TiWNS in No. 187 by GGA-PBEsol => density of states within about 0.2 eV of the Fermi level 0.561 states/eV per atom